DFT results

Calculations on trimethylchlorosilane (TMCS) adsorbed on clean Ru(10$\bar{1}$0) (coverage 1.09 per nm², intact) with rev-vdW-DF2 (remark: at best metastable, as a reacted form is lower in r2SCAN+rVV10) yield a shortest Cl(adsorbate)-Ru(surface) bond length of 2.52 Å.